DFT results

The Zr_Hf–S_O complex in m-hafnium oxide (most favourable atomic arrangement for each defect charge) was studied in HSE06 (remark: not checked against measurements), where its relaxation volume (charge state +2, electron reservoir at the VBM) equals 7.5 Å3, its Ω_rel for q = +2 with E_F at the conduction-band minimum equals 7.6 Å3, its gradient of formation energy against tensile biaxial strain, (001) plane, charge +2, p-type limit (E_F at VBM) equals -193 meV/% and its dE_f/dε (uniaxial stress ∥ [100], tensile ε > 0, q = +2, E_F = E_VBM) equals -7 meV/%. The C_Si–B_Si complex in 4H-silicon carbide (P63mc, hexagonal) (most favourable atomic arrangement for each defect charge) was studied in HSE06 (remark: the pair may not be bound; not checked against measurements), where its relaxation volume (charge state -1, electron reservoir at the VBM) equals -16.1 Å3, its Ω_rel for q = -1 with E_F at the conduction-band minimum equals -16.5 Å3, its gradient of formation energy against tensile biaxial strain, (001) plane, charge -1, p-type limit (E_F at VBM) equals 461 meV/%, its strain derivative of the defect formation energy for uniaxial stress along [100] (tensile strain positive), charge state -1, E_F at the VBM, minimum over defect orientations equals 181 meV/% and its formation energy change per unit tensile strain under [100] uniaxial stress, highest value over orientations, q = -1, E_F at the valence band maximum equals 185 meV/%. Within DD-r²SCAN, the Be_i–B_Ga complex in α-gallium nitride (most favourable atomic arrangement for each defect charge) (remark: not checked against measurements) is found to have a relaxation volume (charge state +2, electron reservoir at the VBM) of -1.8 Å3, an Ω_rel for q = +2 with E_F at the conduction-band minimum of 10.3 Å3, a gradient of formation energy against tensile biaxial strain, (001) plane, charge +2, p-type limit (E_F at VBM) of -58 meV/%, a strain derivative of the defect formation energy for uniaxial stress along [100] (tensile strain positive), charge state +2, E_F at the VBM, minimum over defect orientations of -48 meV/% and a formation energy change per unit tensile strain under [100] uniaxial stress, highest value over orientations, q = +2, E_F at the valence band maximum of 38 meV/%.